Simulation summary

1. Al$_{4}$C$_{2}$Sn [R3m, no. 160]: PET-MAD-S 1.6 (machine-learned potential) E$_{f}$ 0.05 eV/atom